Calculated properties

| Crystal | Space group | Theory | Remark | Formation energy [eV/atom] |
|---|---|---|---|---|
| NbRh₃In₂ | P4/mmm | MS-PBEl | - | -0.44 |
| ZnLa₂SiO₆ | R-3 | r2SCAN | - | -3.13 |
| WPt | Pmma | optB88-vdW | - | -0.24 |
| CdHg3Se4 | I-42m | WC | doubtful: it includes the strain energy of another functional's geometry | -0.30 |
| ZrPd₂Ga | Fm-3m | HSE06 | - | -0.89 |
| In₂GaAlSe₄ | C2 | HSE06 | - | -0.61 |
| MgAlBF₈ | Cm | PBEsol+D3(BJ) | - | -3.21 |
| TaV₂N₃ | P31m | vdW-DF2 | - | -0.85 |
| Sc₃RhIn₃Si₂ | P-62m | HSE06 | - | -0.70 |
| Ca₂La₄Sn₂PN | I4/mmm | r2SCAN | - | -1.05 |
| Ba₂OsBiO₆ | R-3 | SevenNet-l3i5+D3(BJ) (machine-learned potential) | not the ground state | -1.91 |
| HfTaNbC₂ | Imm2 | HSE06 | - | -0.82 |
| Hg₆Se₄TeS | Cm | PET-OMAD-S+D3(BJ) (machine-learned potential) | - | -0.12 |
| BiTaO4 | I41/amd | PBEsol | - | -2.15 |
| Cs₂SCl₄IBr | I4mm | PET-MAD-S 1.6 (machine-learned potential) | - | -1.16 |
| Ba₃P₆N₈O₆ | P-3 | HSE06 | - | -1.69 |